Computed values

## the reaction MoOF4* → MoOF3* + F* on Mo(110) precovered with 7.1 CH3 per nm², 1.12 nm² cell
rev-vdW-DF2 results
remark: the barrier may be too high, as the path starts above the reactants' lowest state; the layer rearranges into a higher form than its reference, and a lower one may exist
Mo-F bond length in the transition state (breaking bond): 2.39 angstrom
transition-state imaginary-mode wavenumber with immobile slab atoms, sign dropped: 126 cm^-1
total net Bader charge of the adsorbed species in the TS geometry: -2.18 e
E_ZPE(TS) − E_ZPE(IS): -0.02 eV